Calculated properties

## HfZr₄N₅ (hafnium zirconium nitride) (R-3m, no. 166), neutral Zr vacancy (V_Zr) (site 1 of 2), 30-atom supercell, referenced to the pure elements
rev-vdW-DF2 results
remark: doubtful: it includes the strain energy of another functional's geometry
formation energy: 3.68 eV